DFT results

formula & case & method & Stokes shift ΔS for Bi³⁺ ions [eV] \\
\hline
langasite-type La3Ga5SnO14 & ion: Bi3+ & r²SCAN with spin-orbit coupling, ΔSCF & 0.83 \\